Simulation summary

Task: estimate the r²SCAN result for the (110) surface of V3Co [Pm-3n] (no spin).
Answer: specific surface energy 3.4 J/m2

Q: What does Boltzmann equation in r2SCAN give for NaBeAs [P63/mmc]?
A: The r2SCAN BTE coherent share of κ_lat at 300 K is 0.88 %, the highest-to-lowest directional ratio of lattice thermal conductivity κl at 300 K obtained by solving the BTE with r2SCAN force constants is 4.70, the lattice thermal conductivity along the least conductive direction at 300 K (BTE, r2SCAN) is 3.00 W/(m K), the average phonon linewidth-to-frequency ratio at 300 K from the Boltzmann transport equation with r2SCAN is 1.23 % and the Tr(κL)/3 (r2SCAN, T = 300 K) is 10.4 W/(m K).

Task: estimate the r²SCAN result for the (100) surface of InGa7As8 [F-43m].
Answer: specific surface energy 0.9 J/m2

Task: estimate the r²SCAN result for ZnGe(SO4)3 [R3c].
Answer: bulk modulus K 74 GPa

Task: estimate the r²SCAN result for the (101) surface of Ta2NbB2 [P4/mbm].
Answer: specific surface energy 3.5 J/m2

Task: estimate the r²SCAN result for Nb3Al2 [P4/mbm].
Answer: shear modulus of elasticity 104 GPa and elastic modulus 258 GPa

Task: estimate the r2SCAN+rVV10 result for the (111) surface plane of CaAg [Cmcm].
Answer: specific surface energy 0.8 J/m2

Task: estimate the r2SCAN+rVV10 result for Sr3ThSe7 [Imm2].
Answer: shear modulus of elasticity 23 GPa and elastic modulus 60 GPa

Task: estimate the r2SCAN+rVV10 result for Sc2Mg3 [I4/mmm].
Answer: shear modulus of elasticity 26 GPa and elastic modulus 67 GPa

Task: estimate the r2SCAN, for the best-conducting or the mean polarisation result for TaNi4Al3 [R-3m] (remark: above a zero of ε1 at 1.20 eV that is too damped to count).
Answer: energy of the lowest-lying plasmon mode for the most conducting or the mean polarization 18.40 eV

Task: estimate the r²SCAN result for Y3Ru2Ga9 [Immm].
Answer: enthalpy of formation -0.6 eV per atom

Q: What does a fit to the RPA's screening (on r2SCAN's bands) give for Cd4ZnS5 [R3m]?
A: The screening parameter is 1.23 Å⁻¹.

Task: estimate the r²SCAN result for the (100) surface plane of BiRhTe [P213].
Answer: ionization potential 4.7 eV

Task: estimate the r2SCAN+U result for CrTi2O5 [P-1].
Answer: bulk modulus K 204 GPa

Q: What does r2SCAN+rVV10 give for PbPtTe [P213]?
A: The ρ is 12.05 g/cc, the energy above the lowest-energy combination of other phases is -26 meV/atom, the cohesive energy (E_coh) is 4.33 eV per atom and the density of states at the Fermi energy is 0.18 per eV per atom.

Q: What does HSE give for HgBeSe2 [I-42d]?
A: The calculated band gap Eg is 1.9 eV.

Task: estimate the r2SCAN+rVV10 result for Nb2Se9 [P-1].
Answer: aa component of the lattice thermal conductivity tensor at 300 K (BTE with r2SCAN force constants) 1.34 W/(m K), b-axis lattice thermal conductivity at 300 K from the Boltzmann transport equation with r2SCAN 1.14 W/(m K), lattice thermal conductivity along the c axis at 300 K (BTE, r2SCAN) 1.13 W/(m K), r2SCAN BTE mean free path Λ50 at 50% thermal conductivity accumulation at 300 K 24.8 nm, κL (avg., isotopically pure, 300 K, r2SCAN-BTE) 1.35 W/(m K) and 4-phonon to total scattering rate ratio for heat-carrying modes (phonon BTE, r2SCAN, 300 K) 16.5 %

Task: estimate the r²SCAN result for Sc2Co3Si5 [C2/c].
Answer: bulk modulus K 161 GPa

Task: estimate the r2SCAN+rVV10 result for the (105) surface of Sc5Sb4Se [Immm].
Answer: work function 4.0 eV

Q: What does r²SCAN give for Li6TeO6 [R-3]?
A: The ρ is 3.52 g/cc, the energy above the lowest-energy combination of other phases is -37 meV/atom and the cohesive energy (E_coh) is 4.17 eV per atom.

Task: estimate the r2SCAN+D4 result for GeTeSe [P21/c].
Answer: V/N 32 Å3/atom

Q: What does r²SCAN give for Cu2MgSiSe2S2 [C2]?
A: The LTC in the direction of easiest heat flow at 300 K from the phonon Boltzmann equation at the r2SCAN level is 4.87 W/(m K).

Task: estimate the r2SCAN+rVV10 with independent particles and HSE06's gap, where absorption reaches 1 per μm result for CuZn3InS5 [P1].
Answer: threshold energy hν for an absorption coefficient of 1 per micron 2.30 eV

Q: What does r²SCAN give for the (201) surface of Sr2RuTaO6 [P4/mmm]?
A: The specific surface energy is 1.2 J/m2.

Task: estimate the Meep, on r2SCAN+U with the gap of HSE06 result for Sr2GaTaO6 [I4/m].
Answer: wire-grid PER at 193 nm 18.1 dB and transmission of the wire grid at 193 nm 10 %

Q: What does r2SCAN+rVV10 give for CaTh3P4 [Cmmm]?
A: The ρ is 7.11 g/cc, the energy above the lowest-energy combination of other phases is 0 meV/atom, the cohesive energy (E_coh) is 6.11 eV per atom and the density of states at the Fermi energy is 0.37 per eV per atom.

Q: What does r²SCAN give for Fe5Al6 [I4/mmm]?
A: The plasma frequency anisotropy ωp,mid/ωp,max along the principal axes is 1, the solar absorptance of a flat surface is 50 %, the T_vis (daylight, 10 nm thick film) is 31 %, the localized surface plasmon resonance quality factor −ε1/ε2 at 250 nm is 0.00, the power reflection coefficient at 250 nm is 43 % and the polarization contrast in reflectance at 250 nm is 5 points.

Q: What does a photodiode's simulation (drift-diffusion, with HSE06's gap and AMSET on r2SCAN's bands) give for β-Ca2SiO4 (remark: for evenly absorbed light, since the calculation absorbs none)?
A: The photodiode f_3dB is 0.08 GHz and the J_sat is 25.2 A/cm².

Task: estimate the r²SCAN result for Li3MnO3 [P42/mnm] (remark: without scattering by spins).
Answer: aa component of the lattice thermal conductivity tensor at 300 K (BTE with r2SCAN force constants) 4.73 W/(m K), b-axis lattice thermal conductivity at 300 K from the Boltzmann transport equation with r2SCAN 4.73 W/(m K), lattice thermal conductivity along the c axis at 300 K (BTE, r2SCAN) 3.81 W/(m K), κL (avg., isotopically pure, 300 K, r2SCAN-BTE) 4.45 W/(m K) and LTC in the direction of easiest heat flow at 300 K from the phonon Boltzmann equation at the r2SCAN level 4.73 W/(m K)

Q: What does r2SCAN+rVV10 give for CdAl4As4Se [Cm]?
A: The shear modulus of elasticity is 37 GPa and the elastic modulus is 94 GPa.

Task: estimate the r²SCAN result for Mn3Al5 [I4/mmm].
Answer: ρ 4.42 g/cc, energy above the lowest-energy combination of other phases -10 meV/atom, cohesive energy (E_coh) 3.74 eV per atom and density of states at the Fermi energy 0.29 per eV per atom

Task: estimate the r²SCAN result for tetragonal perovskite PbVO3.
Answer: ρ 7.44 g/cc, energy above the lowest-energy combination of other phases 25 meV/atom and cohesive energy (E_coh) 5.33 eV per atom